DFT results

Task: estimate the rev-vdW-DF2 result for an ordered monolayer of the silanetriol C4H12O3Si (O-H* + R-Si(OH)3 → O-Si(OH)2R* + H2O, R = butyl) on hydroxylated rutile SnO2(110), with 4.7 terminal OH and 4.7 bridging OH per nm² (packing density 4.66 molecules/nm², 2 per supercell) (remark: sensitive to the slab's thickness; the silanes aren't cross-linked; includes a rearrangement of the surface).
Answer: N_gauche in the tails 0 per cell, average number of bonds formed with the substrate 1 per molecule and average distance from the adsorbate's Si to the surface O atoms it is bonded to 1.69 Å

Q: What does RPBE//rev-vdW-DF2 give for the reaction CH3OH* → CH3* + OH* on Si-terminated ZrSi2(021) (axes c < a < b) (remark: a lower path, on which other bonds change too, may exist)?
A: The forward barrier Ea,fwd, referenced to the adsorbed reactant is 1.39 eV and the ETS relative to the gas-phase reactant is 1.21 eV.

Task: estimate the r2SCAN meta-GGA result for substitutional Cl in diamond (carbon) (μ_tot(q = +2) = 1 μB, μ_tot(q = +1) = 2 μB) (remark: the spin is unsure; such values missed their lab check).
Answer: reorganisation energy λ for q = +2, starting at the q = +1 equilibrium geometry 0.46 eV, Huang–Rhys factor S for relaxation in charge state +2 from the geometry of charge state +1 6.0, effective phonon energy at charge +2, +2/+1 configuration coordinate 76 meV, reorganisation energy λ for q = +1, starting at the q = +2 equilibrium geometry 0.54 eV, Huang–Rhys factor S for relaxation in charge state +1 from the geometry of charge state +2 7.5 and effective phonon energy at charge +1, +2/+1 configuration coordinate 72 meV

Q: What does r2SCAN+rVV10 on rescaled r2SCAN geometries give for a P interstitial in titanium nitride (Fm-3m) (P pushes one N aside and takes its lattice position, P2 atmosphere at 1 bar, barring compound formation) (remark: not checked against measurements; the small cell strains the interstitial, raising its energy)?
A: The base-10 logarithm of the solid solubility of phosphorus at 100 °C in atoms per matrix atom is -104.6, the base-10 logarithm of the solid solubility of phosphorus at 400 °C in atoms per matrix atom is -59.9 and the base-10 logarithm of the solid solubility of phosphorus at 800 °C in atoms per matrix atom is -39.1.

Q: What does transition-state theory with Eckart tunneling on ωB97M-V//ωB97X-D3(BJ) give for the gas-phase ligand-exchange reaction MoOF₄ + TiCl₄ → MoOClF₃ + TiCl₃F (remark: not checked against measurements; part of the path wasn't followed, so the barrier may be higher)?
A: The log10 per-collision reaction probability (HPL, 100 °C) is -7.9, the log10 per-collision reaction probability (HPL, 200 °C) is -7.2, the log10 per-collision reaction probability (HPL, 300 °C) is -6.8 and the log10 per-collision reaction probability (HPL, 400 °C) is -6.5.

Task: estimate the RPBE//r2SCAN+rVV10 result for the reaction AlCl2* → AlCl* + Cl* (decomposition of an adsorbed fragment; the group's Cl moves to a surface Si atom that is two bonds from its site, and its Al atom bonds to a surface Si atom that is bonded to its site) at the two atoms of one dimer (Si-AlCl2 and Si-Cl) on otherwise uncovered Si₀.₅Ge₀.₅(001)-2×1, commensurate with the silicon lattice at −2.0% strain (A = 2.36 nm² per surface cell) (remark: r2SCAN+rVV10 missed its lab check on barriers; one random arrangement of the alloy; the surface rearranged as it relaxed).
Answer: activation barrier 0.03 eV and activation energy of the reverse reaction 0.00 eV

Task: estimate the r2SCAN meta-GGA result for a Ga atom (bonded to 4 O; to 5 O without the defect; 2.96 Å from the defect) at an O vacancy holding two H (charge +2; as one H on metal and a hydroxyl; the missing O was bonded to 2 Ga and 1 Zn; nearest metals Ga at 1.5 Å, Zn at 2.4 Å, Ga at 2.5 Å, Zn at 3.1 Å and Zn at 3.3 Å) in amorphous oxide of Ga and Zn in the atomic ratio 1:1 (remark: such values missed their lab check; a learned potential made the glass).
Answer: ⁷¹Ga quadrupolar coupling constant C_Q -28.4 MHz and asymmetry parameter η of the electric field gradient tensor 0.48

Task: estimate the PBEsol ΔSCF on r2SCAN+rVV10 geometries result for a C atom (in C6H14O2Ti; bonded to H, O and 2 C; C-O 1.45 Å, C-C 1.52 Å) of the adsorbed product of the step O-H* + O-Ti(OiPr)3* → (O)2Ti(OiPr)2* + iPrOH (earlier: Ti(OiPr)4 binds at O-H and loses OiPr as iPrOH) on hydroxylated monoclinic HfO2(-111), with 2.3 terminal OH and 2.3 bridging OH per nm² (coverage 0.76 per nm²) (remark: its lab check passed, but had no case like this; the product may have lower forms).
Answer: C 1s core ionization energy (relative to the vacuum level of the surface with no adsorbate, calibrated using one experimental peak) 290.85 eV

Q: What does DFT-LDA give for a perovskite BaTiO₃/CaTiO₃ (110) superlattice (1 and 1 cation planes in turn, stress-free, space group Amm2, pseudocubic axes a ≤ b, single domain at 0 K and fixed strain) (remark: the same calculation in r2SCAN+rVV10 missed its lab check; functionals give different forms of the perovskite cell; the cell is polar, so this may be a frozen ferroelectric's response)?
A: The out-of-plane εr between E = ±1 MV/cm is 36.7, the ΔP(1 MV/cm) normal to the layers, stiffer sense is 3.10 μC/cm2, the Wst at 1 MV/cm out of plane, in the stiffer sense is 1.54 J/cm³, the field-induced polarization under 1 MV/cm applied normal to the layers, in the softer field sense is 3.23 μC/cm2 and the electrostatic energy density at a field of 1 MV/cm normal to the layers (softer sense) is 1.63 J/cm³.

Task: estimate the r2SCAN on r2SCAN+rVV10 geometries result for a C atom (bonded to 3 H and Si; one of 2 alike) of intact adsorbed SiMe2Cl2 on bare Ru(0001) slab (coverage 0.99 × 10¹⁴ cm⁻²) (remark: at best metastable, as a reacted form is lower).
Answer: ground-state q_Bader(C) -0.74 e and spread of initial-state C 1s binding-energy shifts over like sites (maximum minus minimum) 0.24 eV

Task: estimate the r2SCAN+rVV10 result for the reaction B-N + H2S → B-SH + H-N of one molecule with one B-N bond in sp²-bonded amorphous phase of BN (for one representative 1.51 Å B–N bond, attacked B coordinated by 3 N, leaving N by 3 B, at 102° and 125° to the breaking bond) (remark: barely checked against measurements; the glass is a bond-switching model; probably about 0.2 eV too low, to judge by coupled cluster on molecules; the highest of 3 saddles; a higher saddle may lie on the way).
Answer: saddle-point energy (isolated molecule + pristine glass taken as zero) 2.87 eV and activation energy relative to the molecule's lowest-energy state next to the bond 3.03 eV

Q: What does rev-vdW-DF2 give for SiH₃ adsorbed on the F-precovered (16.9 nm⁻²), Si-terminated (112) surface of tetragonal MoSi₂ (in-plane cell area 1.24 nm²) (remark: this method missed its lab check on clean surfaces; the surface itself rearranges; the layer rearranges into a higher form than its reference, and a lower one may exist; the layer has a lower arrangement that the search missed; may include a further rebuilding of the surface)?
A: The formation energy (reference species: SiH₄(g), H₂(g)) is 0.43 eV and the ΔE_ads relative to the clean surface (positive = weaker adsorption) is 1.21 eV.

Q: What does HSE06-D3//r2SCAN+rVV10 give for Cl₂ on F-functionalized α-cristobalite SiO₂(101) (4.9 F per nm²) (0.61 intact molecules per nm²) (remark: not checked against measurements)?
A: The energy of adsorption, negative when adsorption is favorable is -0.26 eV.

Q: What does r2SCAN meta-GGA give for iridium monosilicide (Pnma) (structure type MnP, lattice parameters b < a < c, [010] tensile test under uniaxial stress conditions) (remark: this method missed its lab check; in r2SCAN an instability sets in before the peak)?
A: The theoretical tensile strength, taken at the first true-stress peak is 24.2 GPa and the σ_ideal/E is 0.250.

Task: estimate the r2SCAN on r2SCAN+rVV10 geometries result for an F atom (bonded to C; one of 3 alike) of intact adsorbed CF3COOH on distorted cubic TaN(100) without adsorbates (coverage 0.65 × 10¹⁴ cm⁻²) (remark: the thin slab distorts; the surface is metastable, as it has a lower form).
Answer: ground-state q_Bader(F) -0.68 e, Bader atomic charge q(F) in the core-hole final state, hole charge counted 0.04 e, screening electrons gained by the adsorbate with the core hole (Bader count, which overstates charge transfer) 0.33 and spread of initial-state F 1s binding-energy shifts over like sites (maximum minus minimum) 0.09 eV

Task: estimate the r2SCAN meta-GGA result for a Ga-on-Al substitution in vanadium aluminum carbide (P6₃/mmc) (remark: not checked against measurements).
Answer: solution energy of Ga relative to bulk Ga and bulk Al 0.04 eV